Relaxed structures from a DFT study of an O vacancy near the interface of HfSiO4 on Si(001)

They can include metastable forms and reference structures, such as a clean host or a free molecule. Learned potentials proposed many of the starting structures, and made any amorphous part.

A periodic cell (H4Hf19O87Si123, charge +1, net moment 1 μB), relaxed in r2SCAN:
233
Lattice="10.8885 0 0 0 10.8885 0 -1.2979 0.0441 32.6726" pbc="T T T"
O 1.172 3.933 0.04
O 9.208 1.421 0.125
O 3.56 6.814 0.056
Si 0.225 5.223 0.439
Si 4.795 5.775 0.437
Si 5.609 10.252 0.472
Si 8.071 2.498 0.61
Si 7.403 8.646 0.616
Si 10.314 0.346 0.684
Si 2.244 2.879 0.726
Si 2.524 7.924 0.723
Si 9.297 4.179 1.708
Si 6.457 1.242 1.763
Si 6.421 6.871 1.786
Si 3.809 4.142 1.885
Si 3.815 9.524 1.853
Si 9.16 9.561 1.868
Si 1.008 1.412 2.031
Si 1.077 6.717 2.05
Si 5.154 2.68 3.135
Si 7.856 5.479 3.069
Si 10.526 8.162 3.204
Si 2.43 10.879 3.214
Si 7.828 0.016 3.267
Si 10.543 2.842 3.271
Si 5.094 8.141 3.274
Si 2.473 5.414 3.37
Si 6.53 4.076 4.474
Si 9.158 6.805 4.543
Si 1.045 9.513 4.545
Si 3.772 1.375 4.556
Si 9.194 1.414 4.581
Si 6.47 9.523 4.604
Si 1.046 4.089 4.666
Si 3.79 6.812 4.679
Si 5.109 0.011 5.939
Si 10.578 0.015 5.896
Si 7.839 2.753 5.93
Si 5.184 5.411 5.923
Si 10.54 5.475 5.94
Si 7.83 8.152 5.946
Si 2.408 2.694 5.964
Si 2.386 8.183 5.959
Si 1.038 1.334 7.309
Si 6.482 1.376 7.274
Si 3.789 4.076 7.275
Si 9.201 4.094 7.303
Si 1.02 6.822 7.291
Si 6.496 6.78 7.32
Si 3.75 9.542 7.31
Si 9.218 9.533 7.256
Si 5.135 2.725 8.649
Si 2.409 5.453 8.612
Si -0.329 8.179 8.646
Si 7.845 10.884 8.615
Si -0.327 2.714 8.655
Si 7.853 5.431 8.696
Si 5.111 8.158 8.659
Si 2.391 10.879 8.692
Si 9.177 1.346 9.996
Si 3.783 1.371 9.998
Si 1.064 4.094 9.971
Si 6.476 4.065 10.041
Si 3.74 6.796 10.014
Si 9.217 6.818 10.013
Si 1.029 9.496 10.032
Si 6.499 9.522 9.99
Si 2.447 2.767 11.339
Si -0.29 5.449 11.344
Si 7.815 2.671 11.404
Si 5.109 5.448 11.386
Si 2.386 8.137 11.415
Si 7.835 8.151 11.379
Si -0.365 10.857 11.351
Si 5.143 10.894 11.352
Si 1.059 1.361 12.566
Si 9.213 4.085 12.647
Si 6.468 6.797 12.747
Si 3.807 9.524 12.691
Si 9.166 9.509 12.748
Si 6.442 1.322 12.81
Si 3.783 4.098 12.778
Si 1.033 6.759 12.788
Si 2.41 0.05 13.944
Si -0.276 2.699 13.922
Si 7.834 5.369 14.059
Si -0.381 8.125 14.106
Si 5.137 8.201 14.133
Si 5.11 2.735 14.193
Si 2.437 5.438 14.186
Si 7.778 10.799 14.173
Si 9.245 1.363 15.243
Si 1.091 9.546 15.243
Si 3.647 1.377 15.449
Si 1.041 3.969 15.381
Si 9.083 6.786 15.45
Si 3.813 6.842 15.529
Si 6.547 4.034 15.558
Si 6.476 9.45 15.684
Si -0.177 0.112 16.531
Si -0.54 5.174 16.575
Si 5.589 5.85 16.717
Si 2.615 8.531 16.702
Si 8.278 2.845 16.776
Si 4.805 10.751 16.793
Si 1.982 2.369 16.88
Si 7.318 7.513 16.927
O 0.848 1.211 17.224
O 9.271 4.094 17.155
O 3.675 9.662 17.31
H 9.983 10.27 17.6
O 0.271 5.823 17.789
O 1.666 8.102 17.917
O 5.271 0.738 18.119
O 8.212 1.964 18.12
H 5.208 5.437 18.09
O 2.364 2.81 18.39
O 7.696 7.54 18.528
Hf 0.631 7.077 19.206
O 4.114 7.816 19.44
Si 4.785 1.018 19.627
O 3.2 0.582 19.825
O 10.077 8.552 19.823
O -0.108 0.456 19.882
Hf 8.978 1.705 19.948
Hf 1.585 2.076 20.118
O 9.82 5.864 20.073
O 5.106 2.509 20.174
O -0.053 3.26 20.21
O 2.074 6.197 20.164
O 7.677 0.363 20.346
O 1.513 9.226 20.334
O 4.498 5.211 20.411
Si 3.625 6.585 20.388
Hf 8.349 7.313 20.392
O 8.383 3.579 20.482
Hf 3.46 9.423 20.513
Si -0.001 9.818 20.52
O 5.33 10.63 20.572
Si 9.749 4.371 20.78
Si 4.322 3.705 21.005
O 2.789 3.274 21.106
O 7.679 8.999 21.334
Si 6.769 10.417 21.498
O 7.137 6.218 21.681
O 3.65 7.514 21.756
O 1.511 1.137 22.099
O 9.455 1.648 22.114
O -0.376 9.899 22.086
O 9.971 4.735 22.36
O 9.347 7.387 22.397
O 4.969 3.817 22.527
O 3.327 10.08 22.454
O 6.994 0.657 22.685
O 5.833 9.314 22.674
Si 2.85 0.705 23.071
Si 8.16 1.705 23.133
Hf 7.389 7.979 23.208
Hf 6.648 4.996 23.343
Si 9.704 6.06 23.268
Hf -0.064 0.404 23.365
O 7.51 3.158 23.404
Hf 4.228 8.346 23.491
O 5.68 6.937 23.826
O 8.279 5.948 24.105
O 2.196 7.999 24.085
O 0.097 6.229 24.211
O 1.873 0.212 24.345
Hf 4.504 2.733 24.265
O 9.005 1.001 24.366
O 7.867 9.128 24.67
Si 1.39 6.859 24.93
O 5.531 1.281 25.005
O -0.185 9.976 24.978
O 5.618 4.383 25.152
O 2.47 5.676 25.228
O 4.006 9.365 25.268
O 2.969 3.136 25.387
Hf 1.766 9.49 25.812
Hf 8.907 10.313 25.794
O 1.011 7.703 26.249
Si 2.498 4.426 26.255
Si 5.906 1.117 26.564
O 7.46 0.727 26.828
Si 4.552 9.335 26.795
O -1.044 1.168 26.955
O 1.039 4.33 26.962
O 5.652 8.191 27.109
Hf 5.7 4.46 27.24
O 5.118 10.775 27.201
O 5.64 2.532 27.255
O 8.97 9.173 27.407
O 1.155 10.569 27.355
O 3.575 4.636 27.471
O 3.171 9.146 27.59
O 7.609 4.76 27.741
Si 0.187 0.787 27.874
O 1.129 2.034 28.398
Hf 8.373 1.115 28.645
O 5.168 6.17 28.673
Si 5.789 7.672 28.672
Hf 0.576 4.111 28.808
O 9.545 3.23 28.872
Si 8.456 8.906 28.907
Si 8.63 4.625 28.993
O 7.377 7.687 29.032
O 3.544 0.872 29.084
O -0.938 5.632 29.07
O -0.642 0.367 29.235
O 7.798 10.287 29.425
O 5.24 3.826 29.512
Si 2.307 1.713 29.586
O 4.895 8.595 29.629
Hf 3.657 5.063 29.717
O 1.605 5.731 29.655
Hf 3.325 9.808 29.716
O 7.145 2.089 29.754
O -1.1 8.54 29.825
O 2.391 3.324 29.911
O 1.602 8.774 29.962
O 7.702 4.559 30.331
Si 6.525 3.408 30.415
Hf 0.165 7.039 30.408
O 1.571 0.661 30.592
Hf 0.169 10.11 30.748
O 3.969 5.385 31.601
O 3.828 10.292 31.597
O -0.972 6.109 31.717
O 6.077 3.182 31.942
H 6.521 8.292 31.916
O 0.364 8.437 32.074
O -1.067 10.792 32.051
H 1.65 2.212 32.313

A periodic cell (H4Hf19O87Si123, charge +2), relaxed in r2SCAN:
233
Lattice="10.8885 0 0 0 10.8885 0 -1.2979 0.0441 32.6726" pbc="T T T"
O 1.169 3.933 0.04
O 9.207 1.423 0.127
O 3.564 6.817 0.063
Si 0.225 5.227 0.429
Si 4.797 5.776 0.429
Si 5.609 10.253 0.464
Si 8.07 2.503 0.603
Si 7.404 8.647 0.606
Si 10.314 0.349 0.678
Si 2.243 2.879 0.719
Si 2.523 7.927 0.715
Si 9.297 4.182 1.699
Si 6.457 1.244 1.755
Si 6.422 6.874 1.778
Si 3.815 9.525 1.848
Si 3.809 4.143 1.876
Si 9.158 9.563 1.86
Si 1.007 1.415 2.027
Si 1.077 6.719 2.043
Si 5.154 2.68 3.128
Si 7.856 5.482 3.062
Si 10.525 8.163 3.196
Si 2.43 10.88 3.208
Si 7.825 0.018 3.26
Si 10.54 2.846 3.265
Si 5.094 8.143 3.267
Si 2.473 5.414 3.363
Si 3.773 1.376 4.547
Si 6.53 4.077 4.463
Si 9.159 6.805 4.534
Si 1.044 9.514 4.535
Si 9.193 1.414 4.571
Si 6.471 9.523 4.594
Si 1.047 4.089 4.658
Si 3.791 6.811 4.668
Si 5.109 0.011 5.934
Si 10.576 0.015 5.891
Si 7.837 2.755 5.924
Si 5.185 5.41 5.918
Si 10.538 5.476 5.936
Si 7.83 8.153 5.941
Si 2.409 2.694 5.96
Si 2.385 8.183 5.952
Si 9.218 9.532 7.248
Si 1.039 1.333 7.299
Si 6.482 1.374 7.264
Si 3.791 4.075 7.266
Si 9.201 4.093 7.293
Si 1.021 6.822 7.281
Si 6.498 6.778 7.31
Si 3.75 9.54 7.299
Si 5.134 2.724 8.648
Si 2.41 5.452 8.61
Si -0.329 8.178 8.644
Si 7.844 10.882 8.613
Si -0.327 2.712 8.652
Si 7.853 5.429 8.694
Si 5.111 8.156 8.656
Si 2.39 10.877 8.689
Si 9.178 1.343 9.988
Si 3.783 1.367 9.99
Si 1.064 4.091 9.962
Si 6.478 4.062 10.034
Si 3.743 6.795 10.006
Si 9.218 6.815 10.005
Si 1.032 9.492 10.024
Si 6.498 9.519 9.982
Si 2.446 2.764 11.341
Si -0.29 5.445 11.345
Si 7.817 2.668 11.406
Si 5.11 5.445 11.388
Si 2.388 8.136 11.417
Si 7.833 8.147 11.379
Si -0.366 10.853 11.352
Si 5.142 10.892 11.354
Si 1.059 1.357 12.56
Si 9.214 4.082 12.643
Si 6.469 6.795 12.742
Si 3.809 9.519 12.688
Si 9.165 9.503 12.742
Si 6.443 1.319 12.804
Si 3.785 4.093 12.773
Si 1.036 6.753 12.781
Si -0.277 2.695 13.934
Si 2.409 0.048 13.953
Si 7.836 5.366 14.066
Si -0.381 8.117 14.106
Si 5.137 8.197 14.14
Si 5.112 2.732 14.197
Si 2.439 5.435 14.189
Si 7.775 10.792 14.174
Si 9.243 1.351 15.239
Si 1.085 9.54 15.236
Si 3.647 1.381 15.445
Si 1.048 3.964 15.378
Si 9.084 6.785 15.448
Si 3.814 6.836 15.53
Si 6.548 4.032 15.559
Si 6.478 9.446 15.683
Si -0.184 0.099 16.535
Si -0.533 5.173 16.589
Si 5.585 5.841 16.728
Si 2.607 8.526 16.708
Si 8.282 2.833 16.788
Si 4.803 10.754 16.805
Si 1.979 2.364 16.897
Si 7.32 7.508 16.942
O 9.278 4.084 17.141
O 0.848 1.201 17.199
O 3.669 9.661 17.292
H 9.981 10.259 17.607
O 0.276 5.825 17.792
O 1.651 8.1 17.91
O 5.265 0.736 18.125
O 8.218 1.952 18.123
H 5.199 5.422 18.095
O 2.356 2.801 18.399
O 7.698 7.539 18.532
Hf 0.629 7.081 19.226
O 4.108 7.821 19.437
Si 4.782 1.019 19.64
O 3.197 0.583 19.832
O 10.077 8.554 19.827
O -0.105 0.455 19.884
Hf 8.98 1.7 19.968
O 9.827 5.866 20.074
Hf 1.587 2.079 20.154
O 5.106 2.513 20.172
O -0.047 3.262 20.22
O 2.077 6.2 20.167
O 1.513 9.217 20.33
O 7.673 0.363 20.351
O 4.503 5.216 20.406
Si 3.629 6.59 20.39
Hf 8.348 7.311 20.412
O 8.387 3.581 20.475
Hf 3.461 9.422 20.531
Si 0.002 9.818 20.527
O 5.329 10.63 20.578
Si 9.751 4.373 20.786
Si 4.33 3.712 21.01
O 2.796 3.284 21.115
O 7.681 9 21.341
Si 6.766 10.416 21.508
O 7.138 6.218 21.681
O 3.655 7.519 21.756
O 1.514 1.14 22.108
O 9.453 1.647 22.115
O -0.369 9.9 22.091
O 9.968 4.737 22.364
O 9.349 7.387 22.397
O 4.977 3.821 22.528
O 3.324 10.08 22.464
O 6.994 0.659 22.69
O 5.831 9.314 22.677
Si 2.852 0.705 23.086
Si 8.16 1.705 23.141
Hf 7.389 7.982 23.219
Si 9.706 6.062 23.274
Hf -0.063 0.4 23.38
O 7.516 3.16 23.408
Hf 6.651 4.995 23.356
Hf 4.228 8.343 23.503
O 5.682 6.938 23.831
O 8.28 5.956 24.109
O 2.199 7.998 24.088
O 0.099 6.232 24.213
Hf 4.505 2.736 24.269
O 1.871 0.214 24.354
O 9.009 1.002 24.369
O 7.862 9.136 24.673
Si 1.394 6.857 24.933
O 5.532 1.284 25.007
O -0.186 9.972 24.984
O 5.619 4.385 25.152
O 2.474 5.673 25.225
O 4.007 9.367 25.272
O 2.97 3.134 25.391
Hf 1.766 9.488 25.823
Hf 8.906 10.314 25.804
Si 2.498 4.426 26.255
O 1.017 7.699 26.254
Si 5.907 1.12 26.566
O 7.46 0.729 26.829
Si 4.556 9.339 26.798
O -1.045 1.168 26.955
O 1.037 4.333 26.959
O 5.654 8.196 27.114
Hf 5.701 4.464 27.243
O 5.117 10.779 27.204
O 5.643 2.537 27.257
O 8.964 9.17 27.41
O 1.149 10.562 27.367
O 3.573 4.637 27.473
O 3.172 9.149 27.592
O 7.608 4.768 27.742
Si 0.186 0.789 27.876
O 1.13 2.036 28.393
Hf 8.37 1.122 28.647
O 5.163 6.174 28.674
Si 5.786 7.676 28.677
Hf 0.574 4.113 28.804
O 9.543 3.236 28.872
Si 8.449 8.909 28.911
Si 8.63 4.631 28.993
O 7.372 7.69 29.043
O 3.545 0.874 29.082
O -0.939 5.638 29.069
O -0.645 0.378 29.239
O 7.796 10.293 29.427
O 5.239 3.831 29.511
Si 2.307 1.715 29.581
O 4.889 8.598 29.633
Hf 3.654 5.065 29.71
O 1.604 5.734 29.653
Hf 3.32 9.81 29.708
O 7.145 2.093 29.761
O -1.104 8.546 29.826
O 2.389 3.326 29.911
O 1.596 8.773 29.959
O 7.703 4.566 30.333
Si 6.525 3.415 30.413
Hf 0.163 7.042 30.395
O 1.572 0.662 30.588
Hf 0.168 10.113 30.74
O 3.972 5.386 31.598
O 3.823 10.296 31.595
O -0.973 6.115 31.714
O 6.074 3.191 31.942
H 6.526 8.29 31.909
O 0.364 8.439 32.072
O -1.062 10.793 32.054
H 1.648 2.207 32.309

A periodic cell (H4Hf19O87Si123, charge +2), relaxed in r2SCAN:
233
Lattice="10.8885 0 0 0 10.8885 0 -1.2979 0.0441 32.6726" pbc="T T T"
O 1.199 3.968 0.033
O 3.57 6.822 0.036
O 9.216 1.445 0.093
Si 0.226 5.23 0.471
Si 4.801 5.787 0.466
Si 5.628 10.271 0.476
Si 8.065 2.499 0.605
Si 7.421 8.664 0.618
Si 10.325 0.371 0.66
Si 2.265 2.906 0.729
Si 2.545 7.935 0.729
Si 9.294 4.186 1.707
Si 6.473 1.252 1.783
Si 6.44 6.891 1.793
Si 3.825 4.157 1.908
Si 3.834 9.542 1.853
Si 9.187 9.584 1.863
Si 1.026 1.426 2.016
Si 1.095 6.736 2.061
Si 7.878 5.5 3.081
Si 2.453 0.015 3.216
Si 5.181 2.702 3.156
Si 10.553 8.191 3.214
Si 7.861 0.034 3.277
Si 10.563 2.854 3.267
Si 5.119 8.165 3.283
Si 2.498 5.441 3.388
Si 6.561 4.099 4.497
Si 3.798 1.393 4.571
Si 9.227 1.433 4.597
Si 9.189 6.828 4.554
Si 1.079 9.537 4.563
Si 6.502 9.543 4.617
Si 1.067 4.106 4.671
Si 3.822 6.836 4.696
Si 10.618 0.044 5.915
Si 7.881 2.779 5.947
Si 5.22 5.44 5.941
Si 5.146 0.035 5.952
Si 2.438 2.72 5.974
Si 10.575 5.499 5.95
Si 2.426 8.209 5.979
Si 7.866 8.177 5.959
Si 1.081 1.364 7.335
Si 6.524 1.4 7.292
Si 3.825 4.1 7.292
Si 9.245 4.121 7.327
Si 1.06 6.841 7.309
Si 6.538 6.807 7.344
Si 3.797 9.566 7.335
Si 9.258 9.559 7.274
Si 7.892 0.025 8.632
Si 2.45 5.473 8.632
Si 2.445 0.022 8.71
Si -0.278 2.749 8.68
Si 5.181 2.755 8.659
Si 7.903 5.464 8.714
Si -0.279 8.21 8.657
Si 5.163 8.187 8.685
Si 3.843 1.401 10.023
Si 9.227 1.375 10.021
Si 1.118 4.117 10.017
Si 3.783 6.82 10.033
Si 9.276 6.852 10.035
Si 1.079 9.53 10.05
Si 6.558 9.555 10.026
Si 6.524 4.095 10.057
Si 5.207 0.045 11.38
Si 7.865 2.707 11.415
Si 2.509 2.775 11.371
Si -0.235 5.493 11.37
Si 5.157 5.475 11.394
Si 2.438 8.171 11.424
Si 7.917 8.196 11.402
Si -0.301 10.897 11.368
Si 1.125 1.373 12.625
Si 9.269 4.114 12.662
Si 6.532 6.833 12.735
Si 3.854 9.561 12.709
Si 6.514 1.359 12.849
Si 3.849 4.113 12.806
Si 1.091 6.812 12.823
Si 9.257 9.558 12.794
Si -0.203 2.751 13.926
Si 2.461 0.035 14.005
Si 7.873 5.406 14.034
Si 5.224 8.257 14.103
Si 5.169 2.751 14.235
Si 2.494 5.464 14.179
Si -0.297 8.183 14.173
Si 7.889 10.869 14.209
Si 9.366 1.438 15.31
Si 1.08 4.035 15.413
Si 9.109 6.825 15.431
Si 1.18 9.569 15.429
Si 3.68 1.384 15.504
Si 3.938 6.844 15.472
Si 6.621 4.08 15.568
Si 6.559 9.502 15.677
Si -0.499 5.277 16.565
Si -0.073 0.214 16.66
Si 5.665 5.883 16.728
Si 2.806 8.448 16.733
Si 8.365 2.963 16.768
Si 4.936 10.808 16.803
Si 2.05 2.468 16.898
Si 7.36 7.562 16.895
O 9.372 4.184 17.259
O 0.93 1.309 17.478
O 3.895 9.605 17.509
O 0.31 6.135 17.694
H 10.034 10.351 17.677
O 5.364 0.826 18.121
O 8.178 2.052 18.095
H 5.245 5.542 18.113
O 2.271 7.971 18.217
O 2.442 3.028 18.378
O 7.701 7.595 18.523
Hf 0.672 7.127 19.273
O 3.15 0.61 19.594
Si 4.767 0.972 19.609
Hf 3.346 9.31 19.646
O -0.405 0.431 19.913
Hf 8.782 1.727 19.923
Hf 1.539 2.091 19.915
O 10.008 8.519 19.942
O 9.82 5.877 20.033
O 1.371 9.333 19.96
O 4.224 7.636 20.131
O -0.138 3.223 20.161
O 7.44 0.409 20.298
O 5.082 2.352 20.376
O 4.411 4.966 20.404
O 1.982 6.211 20.351
Hf 8.293 7.31 20.364
O 5.178 10.455 20.424
O 8.307 3.62 20.512
Si -0.083 9.841 20.454
Si 9.714 4.373 20.729
Si 3.553 6.3 20.787
O 2.676 3.132 21.118
Si 4.218 3.532 21.127
O 7.671 9.039 21.328
Si 6.589 10.344 21.416
O 7.05 6.243 21.639
O 1.423 1.026 21.846
O 3.065 9.538 21.903
O 9.241 1.546 22.141
O 0.184 9.87 22.134
O 9.939 4.72 22.314
O 3.618 6.494 22.376
O 9.29 7.389 22.411
Si 1.877 10.467 22.41
O 6.804 0.562 22.645
O 5.7 9.206 22.553
O 4.782 3.704 22.684
Si 7.885 1.665 23.129
Hf 6.527 5.101 23.244
Si 9.636 6.024 23.236
Hf 7.342 8.03 23.207
Hf 4.118 8.156 23.312
O 7.235 3.111 23.413
Hf -0.287 0.605 23.457
O 5.739 6.963 23.88
O 8.206 5.874 24.042
O 2.03 8.017 23.988
O 1.804 10.805 23.993
O 0.007 6.159 24.212
O 8.779 1.086 24.403
Hf 4.733 2.928 24.607
O 7.746 9.206 24.666
O 5.451 1.119 24.913
Si 1.282 6.863 24.878
O -0.371 10.138 24.89
O 5.655 4.57 25.249
O 3.975 9.157 25.154
O 2.405 5.758 25.27
O 2.949 3.216 25.356
Hf 1.784 9.439 25.733
Hf 8.759 10.365 25.832
O 0.863 7.762 26.16
Si 2.46 4.482 26.263
Si 5.797 1.038 26.495
Si 4.495 9.21 26.698
O 7.357 0.79 26.89
O 9.778 1.21 26.938
O 5.375 2.554 26.915
O 1.004 4.341 26.973
O 1.198 10.78 27.041
O 5.598 8.089 27.073
O 5.065 10.658 27.116
Hf 5.67 4.496 27.36
O 8.918 9.206 27.403
O 3.538 4.7 27.48
O 3.084 9.105 27.467
Si 0.186 0.821 27.781
O 7.595 4.669 27.788
O 1.099 2.052 28.392
Hf 8.388 1.109 28.673
O 5.181 6.154 28.736
Si 5.779 7.667 28.659
Hf 0.558 4.112 28.828
O 9.537 3.176 28.946
Si 8.456 8.907 28.925
O 3.523 0.888 29.016
O 7.365 7.698 29.008
O -0.58 0.272 29.124
Si 8.618 4.569 29.051
O -0.967 5.588 29.098
O 5.208 3.789 29.448
O 7.825 10.289 29.471
Si 2.293 1.721 29.559
O 4.878 8.621 29.564
O 7.07 2.082 29.663
O 1.588 5.733 29.674
Hf 3.34 9.847 29.731
Hf 3.609 5.069 29.76
O -1.094 8.517 29.81
O 2.384 3.328 29.899
O 1.626 8.817 29.931
Si 6.474 3.373 30.406
O 7.661 4.517 30.364
Hf 0.148 7.037 30.461
O 1.582 0.676 30.579
Hf 0.184 10.12 30.738
O 3.97 5.367 31.617
O 3.855 10.32 31.579
O -1 6.123 31.736
O 6.021 3.122 31.917
H 6.529 8.313 31.912
O -1.076 10.832 31.995
O 0.384 8.448 32.059
H 1.677 2.258 32.305

A periodic cell (H4Hf19O87Si123, charge +1, net moment 1 μB), relaxed in r2SCAN:
233
Lattice="10.8885 0 0 0 10.8885 0 -1.2979 0.0441 32.6726" pbc="T T T"
O 1.202 3.955 0.046
O 9.222 1.439 0.107
O 3.581 6.815 0.052
Si 5.622 10.256 0.445
Si 0.234 5.225 0.466
Si 4.812 5.776 0.456
Si 8.07 2.497 0.607
Si 7.425 8.657 0.611
Si 10.328 0.363 0.673
Si 2.271 2.895 0.735
Si 2.547 7.925 0.729
Si 9.303 4.18 1.71
Si 6.472 1.24 1.77
Si 6.448 6.883 1.789
Si 3.839 9.534 1.848
Si 3.834 4.151 1.907
Si 9.184 9.575 1.868
Si 1.031 1.419 2.025
Si 1.1 6.727 2.062
Si 7.884 5.495 3.08
Si 2.46 0.006 3.216
Si 5.188 2.691 3.151
Si 10.557 8.183 3.214
Si 7.857 0.029 3.274
Si 10.569 2.85 3.272
Si 5.125 8.158 3.277
Si 2.503 5.432 3.387
Si 6.566 4.091 4.493
Si 3.804 1.387 4.57
Si 9.228 1.426 4.594
Si 9.193 6.821 4.555
Si 1.084 9.53 4.561
Si 6.504 9.536 4.616
Si 1.074 4.101 4.674
Si 3.828 6.83 4.691
Si 10.621 0.037 5.912
Si 7.885 2.773 5.945
Si 5.224 5.433 5.938
Si 5.15 0.028 5.952
Si 2.444 2.713 5.974
Si 10.58 5.494 5.951
Si 2.432 8.202 5.977
Si 7.87 8.171 5.958
Si 1.084 1.357 7.334
Si 6.528 1.395 7.291
Si 3.83 4.095 7.291
Si 9.249 4.115 7.326
Si 1.066 6.836 7.309
Si 6.542 6.801 7.343
Si 3.8 9.56 7.334
Si 9.262 9.553 7.274
Si 7.896 0.02 8.631
Si 2.454 5.467 8.632
Si 2.448 0.016 8.709
Si -0.274 2.743 8.679
Si 5.185 2.75 8.658
Si 7.907 5.459 8.712
Si -0.273 8.205 8.656
Si 5.167 8.181 8.684
Si 3.845 1.396 10.022
Si 9.231 1.37 10.021
Si 1.122 4.11 10.017
Si 3.787 6.815 10.032
Si 9.282 6.847 10.032
Si 6.561 9.55 10.025
Si 6.528 4.09 10.056
Si 1.082 9.526 10.05
Si 5.21 0.041 11.378
Si 7.869 2.703 11.415
Si 2.512 2.769 11.373
Si -0.231 5.487 11.37
Si 5.161 5.47 11.392
Si 2.442 8.166 11.423
Si 7.924 8.192 11.399
Si -0.296 10.894 11.369
Si 1.126 1.37 12.631
Si 9.274 4.109 12.664
Si 6.539 6.828 12.729
Si 3.856 9.559 12.707
Si 6.516 1.356 12.848
Si 3.853 4.108 12.805
Si 1.094 6.807 12.822
Si 9.262 9.555 12.793
Si -0.2 2.749 13.935
Si 2.462 0.03 14.009
Si 7.877 5.402 14.033
Si 5.235 8.254 14.092
Si 5.173 2.748 14.236
Si 2.498 5.458 14.178
Si -0.293 8.179 14.171
Si 7.892 10.867 14.206
Si 9.363 1.435 15.315
Si 1.085 4.036 15.42
Si 9.11 6.824 15.427
Si 1.183 9.557 15.433
Si 3.679 1.385 15.503
Si 3.949 6.843 15.455
Si 6.629 4.077 15.57
Si 6.562 9.499 15.67
Si -0.49 5.289 16.571
Si -0.077 0.203 16.657
Si 5.67 5.884 16.72
Si 2.822 8.438 16.731
Si 8.373 2.962 16.785
Si 4.939 10.808 16.796
Si 2.046 2.462 16.908
Si 7.364 7.563 16.897
O 9.379 4.191 17.25
O 0.924 1.301 17.453
O 3.9 9.605 17.482
O 0.309 6.163 17.686
H 10.032 10.345 17.679
O 5.383 0.827 18.102
O 8.186 2.064 18.112
H 5.239 5.539 18.099
O 2.316 7.92 18.197
O 2.433 3.025 18.376
O 7.706 7.605 18.517
Hf 0.677 7.163 19.274
O 3.153 0.619 19.534
Si 4.762 0.983 19.586
Hf 3.34 9.319 19.648
O 1.339 9.359 19.814
O 10 8.529 19.95
O -0.461 0.446 19.951
Hf 8.758 1.762 19.971
Hf 1.537 2.101 19.958
O 9.834 5.908 20.026
O 4.272 7.65 20.073
O -0.152 3.236 20.168
O 7.408 0.438 20.296
O 4.404 4.98 20.345
O 5.059 2.37 20.35
O 2 6.292 20.378
Hf 8.291 7.334 20.375
Si -0.075 9.853 20.448
O 5.16 10.47 20.411
O 8.289 3.689 20.479
Si 9.71 4.404 20.723
Si 3.593 6.336 20.756
O 2.661 3.188 21.113
Si 4.209 3.564 21.102
O 7.648 9.065 21.317
Si 6.563 10.37 21.414
O 7.018 6.288 21.639
O 1.506 0.976 21.746
O 3.044 9.481 21.831
O 0.269 9.822 22.087
O 9.136 1.688 22.172
O 9.931 4.75 22.303
O 3.722 6.507 22.345
O 9.269 7.404 22.414
Si 1.865 10.43 22.386
O 6.73 0.606 22.628
O 5.685 9.237 22.561
O 4.773 3.75 22.651
Si 7.803 1.691 23.175
Hf 6.463 5.175 23.248
Si 9.619 6.036 23.241
Hf 7.335 8.072 23.21
Hf 4.096 8.187 23.317
Hf -0.39 0.637 23.435
O 7.085 3.101 23.531
O 5.738 7.012 23.914
O 8.181 5.87 24.027
O 2.037 7.979 23.962
O 1.88 10.722 23.957
O -0.019 6.177 24.226
O 8.679 1.063 24.427
Hf 4.825 2.914 24.569
O 7.759 9.179 24.704
O 5.461 1.083 24.932
Si 1.284 6.856 24.875
O -0.314 10.194 24.982
O 3.951 9.148 25.178
O 3.043 3.216 25.343
O 5.63 4.618 25.261
O 2.393 5.738 25.266
Hf 1.715 9.492 25.692
Hf 8.783 10.366 25.838
O 0.875 7.773 26.146
Si 2.487 4.452 26.241
Si 5.801 1.02 26.511
Si 4.472 9.207 26.715
O 7.35 0.753 26.927
O 5.43 2.557 26.909
O 9.77 1.198 26.976
O 1.031 4.297 26.959
O 5.597 8.102 27.092
O 5.037 10.662 27.137
O 1.214 10.728 27.153
Hf 5.674 4.501 27.336
O 8.916 9.214 27.433
O 3.541 4.688 27.486
O 3.09 9.09 27.523
Si 0.18 0.804 27.809
O 7.597 4.684 27.787
O 1.089 2.041 28.414
Hf 8.379 1.088 28.69
O 5.179 6.149 28.737
Si 5.774 7.664 28.67
Hf 0.564 4.104 28.807
O 9.54 3.188 28.944
Si 8.445 8.904 28.943
O 3.52 0.883 29.038
Si 8.622 4.578 29.044
O 7.359 7.69 29.026
O -0.96 5.599 29.09
O -0.596 0.278 29.165
O 5.21 3.783 29.459
O 7.813 10.277 29.511
Si 2.288 1.712 29.574
O 4.877 8.601 29.6
O 7.083 2.081 29.694
Hf 3.614 5.058 29.742
O 1.592 5.727 29.664
Hf 3.322 9.817 29.682
O -1.104 8.511 29.83
O 2.382 3.321 29.908
O 1.605 8.789 29.938
Si 6.482 3.382 30.409
O 7.667 4.528 30.363
Hf 0.151 7.03 30.439
O 1.574 0.667 30.596
Hf 0.183 10.109 30.747
O 3.972 5.361 31.611
O 3.84 10.297 31.562
O -0.989 6.111 31.734
O 6.036 3.138 31.928
H 6.55 8.296 31.914
O -1.067 10.812 32.024
O 0.384 8.432 32.069
H 1.682 2.243 32.315
